Computed values

Compound  Case  Theory  Remark  Result
amorphous SiO2 with 4.1 OH per nm²  reaction O-H* + Ru(EtCp)(dmpd) → O-Ru(dmpd)* + EtCpH (Ru(EtCp)(dmpd) = (2,4-dimethylpentadienyl)(ethylcyclopentadienyl)ruthenium), 1.45 nm² cell  optB88-vdW//r2SCAN+rVV10  r2SCAN+rVV10 missed its lab check on barriers; an approximate top, which may be no true saddle; one patch of a glass that a learned potential made; the saddle may be that of another motion; the slab has a lower form  activation energy Ea referenced to the adsorbed state 1.18 eV; apparent barrier (transition state vs. separated reactants) -0.26 eV
Si(100)-(2×1), with one Br on each dimer atom  etch step (*Si)2(*SiBr)SiBr + HCl(g) → (*Si)2SiBrCl + *SiHBr (HCl breaking the Si-Si dimer bond), 1.18 nm² cell  r2SCAN+rVV10  this method missed its lab check on barriers  forward barrier from the adsorbed state 2.07 eV; E(TS) − E(separated reactants) 1.87 eV; reverse barrier height 1.44 eV; effective barrier (largest energy rise from an earlier to a later state along the pathway) 2.07 eV